Simulation summary

## La2AuAl7 (P-4m2, no. 115)
r2SCAN results
spectral width of the hyperbolic regime: 0.00 eV
mean imaginary dielectric constant ε₂ due to interband transitions at wavelengths of 800 to 2500 nm: 49